Calculated properties

DFT (LDA) predicts that Ag₃I₂ClBr₆ (C2/m) (remark: doubtful: it includes the strain energy of another functional's geometry) has a ΔHf of -0.44 eV per atom. DFT-PBEsol gives In₂Al₅As₆Sb (R3m) a ΔHf of -0.29 eV per atom. MS1 gives Pt₂NiSi (Fmmm) (remark: doubtful: it includes the strain energy of another functional's geometry) a ΔHf of -0.50 eV per atom. DFT-r2SCAN predicts that Nb2AlC MAX phase (P63/mmc) has a ΔHf of -0.63 eV per atom. DFT-HSE06 predicts that NaBSe₂ (I4̄2d) has a ΔHf of -0.58 eV per atom. DFT-PBEsol gives Y₆N₅F (C2/m) a ΔHf of -2.06 eV per atom. DFT-PBEsol predicts that K₂Na₃Br₅ (C2/m) has a ΔHf of -1.72 eV per atom. DFT-HSE06 gives InGaAl2BAs5 (Cm) a ΔHf of -0.33 eV per atom. SOGGA gives C₁₄H₁₄N₄S₆ (P1̄) (remark: doubtful: it includes the strain energy of another functional's geometry) a ΔHf of 0.00 eV per atom. DFT-PBEsol gives RbTmSe2 (R-3m) a ΔHf of -1.56 eV per atom. DFT-r2SCAN gives Cs2BeSi (Cmcm) (remark: doubtful: it includes the strain energy of another functional's geometry) a ΔHf of 0.10 eV per atom. rSCAN gives trirutile iron(III) tellurate (remark: doubtful: it includes the strain energy of another functional's geometry) a ΔHf of -1.45 eV per atom.